Computed values

We ran rev-vdW-DF2//r2SCAN+rVV10 on the reaction RuO4 → RuO4* (between the inhibitors) at a full inhibitor layer of 1-octanethiol (bound by OctSH → C8H17S* + ½ H2; 5.7 per nm²) on clean Ru(0001) surface (1.57 nm² of surface per supercell) (remark: not checked against measurements; the adsorbed precursor is ionized, so this holds only at about one per cell; the inhibitors move aside, over an unknown barrier; the top may be a constrained point on the way into the layer) and found that its barrier height measured from the adsorbed state is 0.96 eV. When the reaction Ru(cymene)(chd) → Ru(cymene)* + chd* (Ru(cymene)(chd) = (1,3-cyclohexadiene)(p-cymene)ruthenium) at a full inhibitor layer of acetylacetone (enol) (bound by Hacac → C5H7O2* + ½ H2; 3.4 per nm²) on clean TiN(100) (1.78 nm² of surface per supercell) is calculated with optB88-vdW//r2SCAN+rVV10 (remark: not checked against measurements; a surface atom is drawn up, over an unknown barrier; from a constrained structure, not a true saddle; its electronic state is in doubt), the barrier height measured from the adsorbed state is 6.98 eV. We ran rev-vdW-DF2//r2SCAN+rVV10 on the reaction Ru(PhEt)(Et-chd) → Ru(PhEt)* + Et-chd (Ru(PhEt)(Et-chd) = (1-ethyl-1,4-cyclohexadiene)(ethylbenzene)ruthenium) on amorphous MoO3 with 4.1 OH per nm² (a model of molybdenum's native oxide) (1.46 nm² cell) (remark: r2SCAN+rVV10 missed its lab check on barriers; a lower path may exist; from a constrained structure, not a true saddle; its electronic state is in doubt; one patch of a glass that a learned potential made) and found that its barrier height measured from the adsorbed state is 1.03 eV and its ΔETS (vs. separated reactants) is -0.82 eV. We ran rev-vdW-DF2//r2SCAN+rVV10 on the reaction O-H* + Ru(PhEt)(Et-chd) → O-Ru(Et-chd)(PhEt·H)* (Ru(PhEt)(Et-chd) = (1-ethyl-1,4-cyclohexadiene)(ethylbenzene)ruthenium) on OH-terminated 4H-SiC(0001) (one OH per surface Si atom) (0.98 nm² of surface per supercell) (remark: r2SCAN+rVV10 missed its lab check on barriers; a lower path may exist; crowded by its periodic images; on the hexagonally stacked one of this polytype's two terraces) and found that its barrier height measured from the adsorbed state is 2.28 eV and its ΔETS (vs. separated reactants) is 1.50 eV. When the reaction Hf(NMe2)4 → C8H23HfN4* + H* (by C-H scission; Hf(NMe2)4 = tetrakis(dimethylamido)hafnium) at a full inhibitor layer of butanethiol (bound by BuSH → C4H9S* + H*; 4.4 per nm²) on bare NiSi(010), in the setting Pnma, whose b is the shortest axis (1.13 nm² cell) is calculated with optB88-vdW//r2SCAN+rVV10 (remark: not checked against measurements; crowded by its periodic images; the slab has a lower form), the barrier height measured from the adsorbed state is 2.64 eV. We ran optB88-vdW//r2SCAN+rVV10 on the reaction [C4H7O]* + MoCl5 → Cl* + [C4H7O]MoCl4* at a full inhibitor layer of butanal (bound by butanal → C4H7O* + ½ H2; 5.4 per nm²) on clean Pt(111) surface (1.67 nm² of surface per supercell) (remark: not checked against measurements; an unconfirmed saddle; the adsorbed precursor is ionized, so this holds only at about one per cell; the reference layer relaxed to a lower form) and found that its barrier height measured from the adsorbed state is 2.32 eV. We ran HSE06-D3(BJ)//r2SCAN+rVV10 on the reaction Ru(PhEt)(Et-chd) → Ru(PhEt)* + Et-chd (with further changes of bonds; Ru(PhEt)(Et-chd) = (1-ethyl-1,4-cyclohexadiene)(ethylbenzene)ruthenium) on alpha-cristobalite SiO2(101) with 4.9 surface hydroxyls per nm² present as single silanols (1.63 nm² of surface per supercell) (remark: r2SCAN+rVV10 missed its lab check on barriers; a lower path may exist; other bonds change too; the saddle covers only part of the step; the saddle may be that of another motion) and found that its barrier height measured from the adsorbed state is 2.04 eV and its ΔETS (vs. separated reactants) is 0.97 eV. We ran ωB97M-V//r2SCAN+rVV10 on the reaction MoOF3* + H2 → MoHOF2* + HF on AlN(0001), with NH2 on three in four of the top Al atoms and NH3 on the rest, carrying the product of N-H* + MoOF4 → N-MoOF3* + HF (1.00 nm² cell) (remark: not checked against measurements; the polar slab has an unscreened field; the precursor's own reaction is doubtful; the reference surface relaxed to a lower form) and found that its barrier height measured from the adsorbed state is 1.48 eV, its ΔETS (vs. separated reactants) is 1.39 eV, its reaction energy from the separated reactants to the adsorbed products is 0.98 eV, its reaction energy including product desorption, relative to the separated reactants is 1.40 eV and its desorption energy E_des of the gas-phase product is 0.41 eV. We ran optB88-vdW//r2SCAN+rVV10 on the reaction HfCl4 → HfCl3* + Cl* on aminated m-HfO2(001) slab carrying bridge-bonded NH2 (3.8 nm⁻²) and bridge-bonded OH (3.8 nm⁻²) (1.06 nm² of surface per supercell) (remark: r2SCAN+rVV10 missed its lab check on barriers; a lower path may exist; the slab has a lower form) and found that its barrier height measured from the adsorbed state is 1.65 eV and its ΔETS (vs. separated reactants) is -0.51 eV. When the reaction Ru(PhEt)(Et-chd) → Ru(PhEt)* + Et-chd (Ru(PhEt)(Et-chd) = (1-ethyl-1,4-cyclohexadiene)(ethylbenzene)ruthenium) on F-terminated amorphous Al2O3 (7.2 F nm⁻²) (1.11 nm² of surface per supercell) is calculated with rev-vdW-DF2//r2SCAN+rVV10 (remark: r2SCAN+rVV10 missed its lab check on barriers; a higher saddle may lie on the way; a lower path may exist; crowded by its periodic images; one patch of a glass that a learned potential made; the saddle may be that of another motion; the slab has a lower form), the barrier height measured from the adsorbed state is 2.22 eV and the ΔETS (vs. separated reactants) is 0.92 eV. We ran HSE06-D3(BJ)//r2SCAN+rVV10 on the reaction Ru(EtCp)* + H2 → RuH* + EtCpH on amorphous WO3 with 4.1 OH per nm² (a model of tungsten's native oxide), carrying the product of O-H* + Ru(EtCp)(NC4H4) → O-Ru(EtCp)* + pyrrole (1.46 nm² of surface per supercell) (remark: not checked against measurements; a lower path may exist; includes a rearrangement of the surface; one patch of a glass that a learned potential made; the reference surface relaxed to a lower form) and found that its barrier height measured from the adsorbed state is 1.51 eV. When the reaction N-H* + Hf(NEtMe)4 → N-Hf(NEtMe)3* + HNEtMe (Hf(NEtMe)4 = tetrakis(ethylmethylamido)hafnium) on silicon (100)-(2×1) surface in which every dimer carries one NH2 group and one hydrogen atom (NH2 always on the same side of the row) (1.18 nm² of surface per supercell) is calculated with optB88-vdW//r2SCAN+rVV10 (remark: r2SCAN+rVV10 missed its lab check on barriers; crowded by its periodic images), the barrier height measured from the adsorbed state is 0.34 eV and the ΔETS (vs. separated reactants) is -0.86 eV. We ran r2SCAN+rVV10 on the reaction MoCl5 → MoCl4* + Cl* at a full inhibitor layer of butanethiol (bound by BuSH → C4H9S* + ½ H2; 5.0 per nm²), less one molecule per cell, on O-precovered Mo(110) (θ = 0.5 ML, threefold hollows, 2×1 structure) (1.82 nm² of surface per supercell) (remark: not checked against measurements; an unconfirmed saddle; the adsorbed precursor is ionized, so this holds only at about one per cell; the reference layer relaxed to a lower form) and found that its barrier height measured from the adsorbed state is 0.16 eV. When the reaction CoCp2 → C10H9Co* + H* (by C-H scission; CoCp2 = bis(cyclopentadienyl)cobalt) at a full inhibitor layer of butanethiol (bound by BuSH → C4H9S* + ½ H2; 6.1 per nm²), less one molecule per cell, on clean Co(0001) surface (1.47 nm² of surface per supercell) is calculated with optB88-vdW//r2SCAN+rVV10 (remark: not checked against measurements; a higher saddle may lie on the way; an unconfirmed saddle; its electronic state is in doubt), the barrier height measured from the adsorbed state is 1.50 eV. When the reaction Hf(NMe2)4 → C8H23HfN4* + H* (by C-H scission; Hf(NMe2)4 = tetrakis(dimethylamido)hafnium) at a full inhibitor layer of butylphosphonic acid (bound by BuPO3H2 → PC4H10O3* + H*; 3.8 per nm²) on pristine C54-TiSi2(001) (1.57 nm² of surface per supercell) is calculated with rev-vdW-DF2//r2SCAN+rVV10 (remark: not checked against measurements; an unconfirmed saddle; the slab has a lower form), the barrier height measured from the adsorbed state is 1.77 eV. When the reaction Ru(chd)(CO)2* + H2 → Ru(chd)(CO)(H2)* + CO on amorphous Ta2O5 with 4.7 OH per nm² on which Ru(chd)(CO)3 has adsorbed as Ru(chd)(CO)2* with release of CO (1.27 nm² of surface per supercell) is calculated with HSE06-D3(BJ)//r2SCAN+rVV10 (remark: not checked against measurements; one patch of a glass that a learned potential made; the ligand could probably leave far faster unaided; the precursor's own reaction is doubtful; the slab has a lower form), the barrier height measured from the adsorbed state is 1.67 eV and the ΔETS (vs. separated reactants) is 1.55 eV.